Simulation summary

A neutral molybdenum-on-iridium antisite defect in IrMoSi [Pnma, no. 62] (vs. pure elements, 24 atoms/cell) was studied in DFT (r2SCAN), where its formation energy equals 1.5 eV.
Within DFT (r2SCAN), bromine incorporated on the oxygen sublattice (6-fold site) in antiferrodistortive O₃SrTi (1 of 24 replaced) is found to have a substitutional energy of 5.4 eV.